formula  space group  system  functional  remark  result
cubic TiW3  #225  (110)-oriented surface, 6.7 Å film  DFT-PBEsol  -  average DOS within approximately ±0.2 eV of the Fermi level 0.999 states/eV per atom
monoclinic ZrWMoN2  #9  (010)-oriented surface, 10.4 Å film  DFT (r2SCAN)  -  average DOS within approximately ±0.2 eV of the Fermi level 0.426 states/eV per atom
Ti2SnN  P63/mmc  -  HSE03  -  average DOS within approximately ±0.2 eV of the Fermi level 0.599 states/eV per atom
tetragonal TaNiAl2  #123  (110)-oriented surface, 10.0 Å film  hybrid DFT (HSE06)  -  average DOS within approximately ±0.2 eV of the Fermi level 0.373 states/eV per atom
hexagonal cobalt (Co)  #191  -  hybrid DFT (HSE06)  doubtful: the cells may be in different spin or electronic states, so their differences needn't come from the stated change  average DOS within approximately ±0.2 eV of the Fermi level 0.661 states/eV per atom; spin polarization ratio near the Fermi energy -70.59 %
Pt4Pd3Sb  I4/mmm  (100) surface, 7.9 Å film  DFT-PBEsol  -  average DOS within approximately ±0.2 eV of the Fermi level 1.133 states/eV per atom
trigonal FeIr2  #164  (11-20)-oriented surface, 5.3 Å film  DFT-PBEsol  -  average DOS within approximately ±0.2 eV of the Fermi level 1.289 states/eV per atom; spin polarization ratio near the Fermi energy 1.56 %; highest spin moment of any atom 2.758 μB
ScZr2In3  Cmmm  (100) surface, 6.6 Å film  MS0  -  average DOS within approximately ±0.2 eV of the Fermi level 1.173 states/eV per atom
Mn3Ga2Al2  -  (100)-cut slab, about 8 Å thick (on the ordered crystal's own axes), with In for the outermost Al  DFT-PBEsol  -  average DOS within approximately ±0.2 eV of the Fermi level 0.697 states/eV per atom; spin polarization ratio near the Fermi energy -6.39 %; highest spin moment of any atom 2.960 μB
tetragonal BaCuSe2  #129  -  rev-vdW-DF2  -  average DOS within approximately ±0.2 eV of the Fermi level 0.361 states/eV per atom
Pd2Au8Ag  -  (110)-cut slab, about 8 Å thick (on the ordered crystal's own axes), with Cu for the outermost Au  hybrid DFT (HSE06)  -  average DOS within approximately ±0.2 eV of the Fermi level 0.234 states/eV per atom
hexagonal Zr3PtCu2Al3  #189  -  r²SCAN+SOC  -  average DOS within approximately ±0.2 eV of the Fermi level 0.442 states/eV per atom